{"formula": "ZrCu5", "sg": "P6/mmm", "xc": "r2SCAN", "mean density of states in a window of roughly ±0.4 eV centred on E_F [states/eV per atom]": 0.669}
{"formula": "LaCu2Zn2", "sg": "I4/mmm", "case": "Co substituting for Cu, 1 in 10", "xc": "r²SCAN+rVV10", "mean density of states in a window of roughly ±0.4 eV centred on E_F [states/eV per atom]": 0.617}